monoclinic Ag3 Li1 Se2 (space group No. 12)
functional: PBE+D3
remark: doubtful: it includes the strain energy of another functional's geometry
energy of formation: -0.3 eV per atom

FeB-type TiSi (space group No. 62)
functional: GGA-PBEsol
remark: doubtful: it includes the strain energy of another functional's geometry
energy of formation: -0.8 eV per atom
experiment: formation enthalpy -39.2 kcal/mol (298 K)

monoclinic Hg7 S2 Te5 (space group No. 8)
functional: DFT-LDA
energy of formation: -0.2 eV per atom

orthorhombic Al9 Nb2 Ta1 Ti4 (space group No. 47)
functional: DFT-LDA
energy of formation: -0.4 eV per atom

monoclinic Al1 Ga3 In4 N8 (space group No. 6)
functional: SevenNet-0 (machine-learned potential)
energy of formation: -0.3 eV per atom

monoclinic As1 Ga3 In3 Sb5 (space group No. 8)
functional: GGA-PBE
energy of formation: -0.1 eV per atom

YScIn2N4 (space group Cm)
functional: GGA-PBE
energy of formation: -0.7 eV per atom

orthorhombic As2 Ga3 N1 (space group No. 44)
functional: GGA-PBE
energy of formation: -0.2 eV per atom

trigonal Ge3 Si2 Sn1 (space group No. 156)
functional: PET-OMAD-S (machine-learned potential)
energy of formation: 0.1 eV per atom

rhombohedral In1 Te1 (space group No. 160), 2D sheet, 1 layer
functional: DFT-LDA
energy of formation: -0.3 eV per atom

orthorhombic C2 Li4 N3 P1 (space group No. 38)
functional: MACE-MPA-0 (machine-learned potential)
energy of formation: -0.5 eV per atom

B20 CoGe
functional: GGA-PBE
energy of formation: -0.2 eV per atom

tetragonal O6 Ru1 Sn1 Sr2 (space group No. 87)
functional: SevenNet-l3i5 (machine-learned potential)
remark: not the ground state
energy of formation: -2.0 eV per atom

AlCu2InO4 (space group P-3m1)
functional: GGA-PBE
energy of formation: -1.5 eV per atom

Ni2GeSi (space group Pmc21)
functional: optB88-vdW
remark: doubtful: it includes the strain energy of another functional's geometry
energy of formation: -0.3 eV per atom

tetragonal Ga1 In2 P3 (space group No. 119)
functional: SCAN
remark: doubtful: it includes the strain energy of another functional's geometry
energy of formation: -0.4 eV per atom